First-principles data

Formula, Space group, Functional, Remark, Net moment [μB per atom]
cubic Cs₂CuScBr₆, "Fm3̄m, #225", r2SCAN+rVV10, -, 0.00
tetragonal FeNiPt₂, "P4/mmm, #123", r2SCAN+rVV10, -, 1.29
tetragonal SrGa₄, "I4/mmm, #139", r2SCAN+rVV10, -, 0.00
trigonal Li₅TlO₃, "P3m1, #156", r2SCANh, -, 0.00
monoclinic KEuPSe₄, "P2₁/m, #11", r2SCAN+rVV10, the magnetic order is undecided, 1.00
TlBiO2Br2, Pmmn, vdW-DF3-opt2, -, 0.00
Rb2AgRuBr6, P-3m1, DFT (r2SCAN), -, 0.00
monoclinic Li₃Mn₂Ga₃O₈, "Pm, #6", r2SCAN+U, -, 0.00